Computed values

first intermediate in the aqueous cleavage of the B-N bond of B(NH2)(OH)-NHB(NH2)2 (a cluster model of boron nitride) by H3PO4, 3 further explicit waters, etchant at 1 mol/L, associative path; at this point: adduct; B3LYP-D4/C-PCM; interatomic distance r(B-N) for the bond to the departing group: 1.510 angstrom
third transition state in the aqueous cleavage of the B-N bond of B(NH2)2-NHB(NH2)2 (a cluster model of boron nitride) by F⁻, 3 further explicit waters, etchant at 1 mol/L, associative path; at this point: B-N breaks; B3LYP-D4/C-PCM; interatomic distance r(B-N) for the bond to the departing group: 2.185 angstrom; abs(ν_imag): 236 1/cm
the fourth transition state in the aqueous cleavage of the B-N bond of B(NH2)(OH)-NHB(NH2)2 (a cluster model of boron nitride) by water, 3 further explicit waters, in pure water, associative path; at this point: H transfer; B3LYP-D4/C-PCM; interatomic distance r(B-N) for the bond to the departing group: 1.666 angstrom; abs(ν_imag): 952 1/cm